Simulation summary

C interstitial at the Σ3 [1-10](111) symmetrical tilt boundary of bcc Mo, one C atom per 0.17 nm² of boundary, pulled along its normal at 0 K with the lateral lattice held, 30-site bicrystal 4.5 Å across at its narrowest with boundaries 14 Å apart, strain counted from the clean bicrystal's length by r2SCAN → distance between the C-Mo neighbours that the load stretches most (at 0% strain) 2.12 Å, distance from the center of the largest void to the nearest nucleus at 0% strain 2.0 Å